DFT results

gaseous Si(SiCl3), name: (trichlorosilyl)silicon / ωB97M-V//ωB97X-D3(BJ) / ground-state spin multiplicity 2
gaseous W(HCOO)(OH)Cl2 / ωB97M-V//ωB97X-D3(BJ) / ground-state spin multiplicity 3
gaseous MoHF4 / ωB97M-V//ωB97X-D3(BJ) / ground-state spin multiplicity 2
gaseous RhCl(CO) / ωB97M-V//ωB97X-D3(BJ) / ground-state spin multiplicity 3
gaseous SiH(OMe), name: hydrido(methoxo)silicon / ωB97M-V//ωB97X-D3(BJ) / ground-state spin multiplicity 1
gaseous MoO2(acac)⁻, anion of: (acetylacetonato)dioxomolybdenum / ωB97M-V//ωB97X-D3(BJ) (remark: a ground state's spin is unsure) / ground-state spin multiplicity 3
gaseous ScH, name: scandium monohydride / ωB97M-V//ωB97X-D3(BJ) (remark: a ground state's spin is unsure; spin-contaminated) / ground-state spin multiplicity 1
gaseous Rh(NH2NH)Cl2 / ωB97M-V//ωB97X-D3(BJ) / ground-state spin multiplicity 1
gaseous WF2Cl2⁺, cation of: dichlorodifluorotungsten / ωB97M-V//ωB97X-D3(BJ) / ground-state spin multiplicity 2
gaseous PtF6⁺, cation of: platinum hexafluoride / ωB97M-V//ωB97X-D3(BJ) / ground-state spin multiplicity 4
gaseous RuS3⁻, anion of: ruthenium trisulfide / ωB97M-V//ωB97X-D3(BJ) / ground-state spin multiplicity 2
gaseous W(CO)2(PH3)⁺, cation of: dicarbonyl(phosphine)tungsten / ωB97M-V//ωB97X-D3(BJ) (remark: a ground state's spin is unsure) / ground-state spin multiplicity 2